Q: What does PET-MAD-S 1.6 (machine-learned potential) give for SnZrO3 [#221] (under 5 GPa)?
A: The polycrystalline P-wave velocity is 6.920 km/s, the transverse sound velocity vt of the polycrystalline aggregate is 3.652 km/s and the θD from elastic constants is 505.8 K.

Task: estimate the rigid-ion Morse (force field) result for Mg2ZrTiO6 [#123] (remark: without LO-TO splitting).
Answer: ω_max(Γ) 1074 cm⁻¹